DFT results

B2 RhAl
functional: SevenNet-l3i5 (machine-learned potential)
bulk modulus: 200 GPa

2H-GaAs
functional: PBEsol
bulk modulus: 70 GPa
measured: GaAs (F-43m): bulk modulus 75.4 GPa (single crystal, 298 K, from single-crystal elastic constants)

InB₃Sb₄ [P4̄3m]
functional: RPBE+D3
bulk modulus: 75 GPa

In2GaAlO6 [R3]
functional: SevenNet-0 (machine-learned potential)
bulk modulus: 156 GPa